HSE06 ΔSCF on r²SCAN+rVV10 geometries run on α-cristobalite SiO2(101) with 4.9 Q³ silanols/nm², Hf atom (in C7H11HfN; bonded to N and 5 C, and to 2 O of the surface) of the adsorbed product of the step O-Hf(C5H5)(NMe2)2* + H → O-Hf(C5H5)(NMe2)* + HNMe2 (earlier: HfCp(NMe2)3 binds at O-H and loses NMe2 as HNMe2), coverage 0.61 × 10¹⁴ cm⁻² (remark: not checked against measurements; the product may have lower forms; about the mean of a spin-split line; less sure for a transition metal in a compound) finished: core-level Hf 4f7/2 binding-energy shift (relative to Hf bonded to 3 N and 5 C in gaseous HfCp(NMe2)3) = 0.22 eV
HSE06 ΔSCF on r²SCAN+rVV10 geometries run on hydroxylated monoclinic HfO2(-111) surface (2.3 terminal OH/nm², 2.3 bridging OH/nm²), Hf atom (in HHfI2O; bonded to O and 2 I, and to 3 O of the surface) of the adsorbed product of the step O-HfI3* + H2O → O-HfI2(OH)* + HI (earlier: HfI4 binds at O-H and loses I as HI), coverage 0.76 × 10¹⁴ cm⁻² (remark: its lab check passed, but had no case like this; the product may have lower forms; less sure for a transition metal in a compound) finished: core-level Hf 4f7/2 binding-energy shift (relative to the substrate's own line) = 0.59 eV